W4Ag [#87], Mg_Ag defect, 1 out of 5 by PET-OMAD-S (machine-learned potential) -> substitution energy -0.68 eV
La5Ni5Cu2 [#12], Ca_La defect (11-fold site), 1 out of 15 by DFT-HSE06 -> substitution energy 0.60 eV